{"formula": "a free-standing (112) film of 8 cation layers cut from tetragonal (P42/nmc) Hf0.5Zr0.5O2", "case": "indexed on a 3.6 × 3.6 × 5.2 Å cell, Hf and Zr in alternate planes, with 3 H2O taken up on each face per 37 Å² cell", "xc": "one-shot HSE06 on r2SCAN+rVV10 orbitals and geometries", "remark": "not checked against measurements", "bulk energy of the parent phase with respect to monoclinic P21/c bulk [meV per cation]": 125.9}